{"compound": "alpha-Al2O3", "space_group": "R-3c", "system": "Hg on Al's site, charge +2, spin 1/2, about C1 symmetry, nucleus: O with 3 Al at 1.87 to 2.04 Å and 1 Hg at 2.18 Å, with the most spin", "method": "r²SCAN on HSE06 geometries", "remark": "in a test radical the isotropic part was over 25% off the all-electron value", "¹⁷O isotropic hyperfine coupling constant [MHz]": -54.2, "anisotropic ¹⁷O hyperfine coupling constant b (A∥ = a + 2b) [MHz]": -49.9}